{"compound": "Hf2Zr3S7Se3", "space_group": "Cm", "system": "sheet, 1 layer", "method": "rVV10", "electron affinity [eV]": 5.27}